Computed values

crystal, space group, system, theory, remark, result
α-aluminum(III) oxide, "R-3c, #167", "complex of a calcium substitutional on aluminum and the hydrogen interstitial, q = -1, S = 1/2, approximately C1 symmetry", DD-PBE0 on HSE06 geometries, this charge is never the stable one, integrated spin density summed over all Al sites 0.02 electrons; integrated spin density summed over all Ca sites 0.00 electrons; integrated spin density summed over all H sites 0.67 electrons; integrated spin density summed over all O sites 0.32 electrons
wurtzite AlN, P63mc, "Sc on Al's site next to a vacancy of N, charge -1, spin 1, about Cs symmetry", DD-PBE0 on HSE06 geometries, -, integrated spin density summed over all Al sites 0.92 electrons; integrated spin density summed over all N sites 0.42 electrons; integrated spin density summed over all Sc sites 0.66 electrons